CoPt3Ni2Si3 in Imm2 / v2-sregTM / computed electronic band gap: 0.00 eV
MgIrSn2 in Cmcm, no. 63, uniaxial strain ε = +1.5% along [001] / DFT-PBEsol / computed electronic band gap: 0.00 eV
HfZr2NiSi4 in Pm / DFT (r2SCAN) / average volume per atom: 16.6 Å³/atom
CoNiCuAl2 in P3m1, no. 156, at a pressure of 6 GPa / PET-OMat-S (machine-learned potential) / average volume per atom: 12.8 Å³/atom
Ga2SiSe in I-42d, +3% shear strain between [100] and [001] / DFT (r2SCAN) / computed electronic band gap: 1.19 eV
Rh2Al3In3 in Pmc21, no. 26 / DFT (LDA) / density of electronic states g(E) within roughly 0.4 eV on either side of the Fermi level: 0.365 states/eV per atom
ScAl2N3 in Amm2, no. 38 / DFT (r2SCAN) / directional harmonic mean hole mass ⟨1/m_h*⟩⁻¹: 0.436 m_0
La2TiN2Se2 in I4/mmm, no. 139 / PET-OMat-S+D3(BJ) (machine-learned potential) / G_H: 61.72 GPa / E_Hill: 154.3 GPa / single-crystal elastic constant C11: 224.7 GPa / single-crystal elastic constant C12: 122.2 GPa / single-crystal elastic constant C13: 41.21 GPa / single-crystal elastic constant C33: 134.3 GPa